DFT-PBE run on CaSnZn (space group P63mc, No. 186) finished: theoretical density = 5.14 g/cm3, cohesion energy = 2.58 eV atom⁻¹, density of states at the Fermi level = 0.13 per eV per atom
DFT-r2SCAN run on Fe2Mn2O5 (space group Cmcm, No. 63) finished: highest magnetic moment on any atom = 3.99 μB, magnetization = 0.00 T, magnitude of the spin polarisation of the Fermi-level density of states = 100 %, ferromagnetic stabilization energy relative to the lowest competing magnetic order = -132 meV per magnetic atom
DFT-r2SCAN run on KCo4Be2As2 (space group P4/mmm) finished: K0 = 64 GPa
DFT-r2SCAN run on BeHfPt (space group Pnma, No. 62) finished: theoretical density = 14.36 g/cm3, formation energy with respect to competing phases = -17 meV atom⁻¹, cohesion energy = 6.20 eV atom⁻¹, density of states at the Fermi level = 0.43 per eV per atom
DFT-HSE06 run on Er2O7Si2 (space group P21/c, No. 14) (remark: 4f levels left out) finished: calculated band gap = 6.7 eV
DFT-r2SCAN run on In2IrSr (space group Cmcm, No. 63) finished: modulus of rigidity = 27 GPa, Young's modulus (Y) = 71 GPa
DFT-r2SCAN run on IrLa2Si (space group Amm2, No. 38) finished: heat of formation = -0.8 eV atom⁻¹
DFT-r2SCAN run on Li3NbS4 (space group I-42m, No. 121) finished: theoretical density = 2.31 g/cm3, formation energy with respect to competing phases = -10 meV atom⁻¹ [lab value: Li3NbS4 (rock salt): density 2.92 g/cm³ (powder, mechanochemically prepared, may contain amorphous phase, gas pycnometry)]